{"compound": "orthorhombic BiB3O6", "space_group": "Pca21", "system": "p-type carriers", "method": "r2SCAN+SOC", "highest power factor over relaxation time (300 K) [×10¹⁰ W/(m K² s)]": 18, "highest power factor over relaxation time (600 K) [×10¹⁰ W/(m K² s)]": 33, "highest power factor over relaxation time (900 K) [×10¹⁰ W/(m K² s)]": 37}
{"compound": "monoclinic Ba5Nb2O9(O2)", "space_group": "C2/c", "system": "p-type carriers", "method": "HSE06+SOC", "highest power factor over relaxation time (300 K) [×10¹⁰ W/(m K² s)]": 5.3, "highest power factor over relaxation time (600 K) [×10¹⁰ W/(m K² s)]": 6.5, "highest power factor over relaxation time (900 K) [×10¹⁰ W/(m K² s)]": 5.8}
{"compound": "monoclinic Ba5Bi2O10", "space_group": "Cc", "system": "electrons in the conduction band", "method": "r2SCAN+SOC", "highest power factor over relaxation time (300 K) [×10¹⁰ W/(m K² s)]": 3.0, "highest power factor over relaxation time (600 K) [×10¹⁰ W/(m K² s)]": 6.2, "highest power factor over relaxation time (900 K) [×10¹⁰ W/(m K² s)]": 7.7}
{"compound": "Cs2PtI6", "space_group": "Fm-3m", "system": "holes", "method": "HSE06+SOC", "highest power factor over relaxation time (300 K) [×10¹⁰ W/(m K² s)]": 17, "highest power factor over relaxation time (600 K) [×10¹⁰ W/(m K² s)]": 42, "highest power factor over relaxation time (900 K) [×10¹⁰ W/(m K² s)]": 55}
{"compound": "trigonal ZnS", "space_group": "P3m1", "system": "electrons in the conduction band", "method": "r2SCAN+SOC", "highest power factor over relaxation time (300 K) [×10¹⁰ W/(m K² s)]": 1.7, "highest power factor over relaxation time (600 K) [×10¹⁰ W/(m K² s)]": 4.4, "highest power factor over relaxation time (900 K) [×10¹⁰ W/(m K² s)]": 8.1}
{"compound": "hexagonal K5AuAs2", "space_group": "P63/mmc", "system": "electrons in the conduction band", "method": "r2SCAN+SOC", "remark": "The undoped crystal's own electrons and holes change the coefficient by 10 μV/K or more up to 10¹⁸ per cm³ at 900 K, and the second set's often at heavier doping and lower temperature too. Those values hang on the gap, and on giving electrons and holes the same relaxation time. r2SCAN usually makes a gap too narrow. HSE06 gives these bands a gap of 1.00 eV", "highest power factor over relaxation time (with a coefficient of at least 100 microvolt per K, 900 K) [×10¹⁰ W/(m K² s)]": 12}
{"compound": "hexagonal ordered In0.25Al0.75Te", "space_group": "P63mc", "system": "electrons in the conduction band", "method": "HSE06+SOC", "highest power factor over relaxation time (300 K) [×10¹⁰ W/(m K² s)]": 15, "highest power factor over relaxation time (600 K) [×10¹⁰ W/(m K² s)]": 45, "highest power factor over relaxation time (900 K) [×10¹⁰ W/(m K² s)]": 73}
{"compound": "triclinic AgCu3In4Te8", "space_group": "P1", "system": "electrons in the conduction band", "method": "r2SCAN+SOC", "remark": "The undoped crystal's own electrons and holes change the coefficient by 10 μV/K or more up to 10¹⁸ per cm³ at 600 K and up to 10¹⁸ at 900 K, and the second set's often at heavier doping and lower temperature too. Those values hang on the gap, and on giving electrons and holes the same relaxation time. r2SCAN usually makes a gap too narrow. HSE06 gives these bands a gap of 0.75 eV", "highest power factor over relaxation time (300 K) [×10¹⁰ W/(m K² s)]": 4.2, "highest power factor over relaxation time (600 K) [×10¹⁰ W/(m K² s)]": 17, "highest power factor over relaxation time (900 K) [×10¹⁰ W/(m K² s)]": 31}
{"compound": "Ga4AlSb5", "space_group": "R3m", "system": "holes", "method": "HSE06+SOC", "highest power factor over relaxation time (with a coefficient of at least 100 microvolt per K, 600 K) [×10¹⁰ W/(m K² s)]": 11}
{"compound": "hexagonal InS", "space_group": "P-6m2", "system": "electrons in the conduction band", "method": "r2SCAN+SOC", "highest power factor over relaxation time (900 K) [×10¹⁰ W/(m K² s)]": 23}
{"compound": "rhombohedral Ba3SrY2Sb2O12", "space_group": "R3", "system": "electrons in the conduction band", "method": "HSE06+SOC", "highest power factor over relaxation time (300 K) [×10¹⁰ W/(m K² s)]": 6.7}
{"compound": "hexagonal MoTe2", "space_group": "P-6m2", "system": "p-type carriers", "method": "HSE06+SOC", "highest power factor over relaxation time (300 K) [×10¹⁰ W/(m K² s)]": 8.1, "highest power factor over relaxation time (600 K) [×10¹⁰ W/(m K² s)]": 20, "highest power factor over relaxation time (900 K) [×10¹⁰ W/(m K² s)]": 37}
{"compound": "Wadsley–Roth Nb9VO25", "system": "p-type carriers", "method": "r2SCAN+SOC", "remark": "The holes are so heavy that they may hop rather than move in bands, which the calculation assumes", "highest power factor over relaxation time (300 K) [×10¹⁰ W/(m K² s)]": 5.4, "highest power factor over relaxation time (600 K) [×10¹⁰ W/(m K² s)]": 8.4}
{"compound": "rock-salt LuN", "system": "electrons in the conduction band", "method": "HSE06+SOC", "highest power factor over relaxation time (300 K) [×10¹⁰ W/(m K² s)]": 8.8, "highest power factor over relaxation time (600 K) [×10¹⁰ W/(m K² s)]": 24, "highest power factor over relaxation time (900 K) [×10¹⁰ W/(m K² s)]": 43}
{"compound": "monoclinic Bi3AsS3", "space_group": "P21/m", "system": "electrons in the conduction band", "method": "HSE06+SOC", "highest power factor over relaxation time (with a coefficient of at least 100 microvolt per K, 600 K) [×10¹⁰ W/(m K² s)]": 19}
{"compound": "orthorhombic Ba2YInTe5", "space_group": "Cmc21", "system": "electrons in the conduction band", "method": "r2SCAN+SOC", "remark": "The undoped crystal's own electrons and holes change the coefficient by 10 μV/K or more up to 10¹⁸ per cm³ at 900 K, and the second set's often at heavier doping and lower temperature too. Those values hang on the gap, and on giving electrons and holes the same relaxation time. r2SCAN usually makes a gap too narrow. HSE06 gives these bands a gap of 1.14 eV", "highest power factor over relaxation time (with a coefficient of at least 100 microvolt per K, 300 K) [×10¹⁰ W/(m K² s)]": 3.8}